Simulation summary

Q: What does GGA-PBEsol give for Sr2Ni2SiGe in Pmm2, #25?
A: The near-Fermi-level density of states (DOS, window half-width ≈ 0.4 eV) is 0.802 states/eV per atom.